| compound | space group | system | method | calculated band gap [eV] | expt. |
|---|---|---|---|---|---|
| vanadium(V) oxide (V$_2$O$_5$) | Cm | - | HSE06 | 1.69 | V2O5 (phase not stated): optical gap 2.2 eV (undoped) |
| Si3S4 | I-4 | - | r2SCAN+rVV10 | 1.25 | - |
| BaCoInO$_4$ | P2$_1$ | - | r2SCAN+U | 1.59 | - |
| WSb2Se5 | P63/mmc | - | r2SCAN+rVV10 | 0.00 | - |
| Mg$_4$Mn$_3$Ga$_3$ | Cmmm | - | r²SCAN | 0.00 | - |
| Sr$_3$Au$_2$O$_4$ | P2$_1$/c | - | r²SCAN | 2.53 | - |
| BaMn$_4$F$_{11}$ | P2$_1$ | - | HSE06 | 1.51 | - |
| CuAu-ordered InAlAs2 | P-4m2 | - | HSE06 | 1.53 | - |
| Ba$_2$Mn$_2$OSe$_2$F$_2$ | I4/mmm | - | r²SCAN | 1.49 | - |
| Li6O2(O2) | C2/m | - | r²SCAN | 3.96 | - |
| CsFeSiO$_4$ | F$\bar{4}$3m | - | HSE06 | 4.55 | - |
| AuMoTe$_4$ | P2$_1$ | NSP calculation | r2SCAN+rVV10 | 0.00 | - |
| TlAgSe | P4/nmm | - | r²SCAN | 0.62 | - |
| NiGaF$_5$ | C2 | - | r2SCAN+U | 4.61 | - |
| LaZnSiSb | P1 | - | r2SCAN+rVV10 | 0.00 | - |
| Mn$_4$AsPo$_3$ | P$\bar{6}$m2 | - | r²SCAN | 0.00 | - |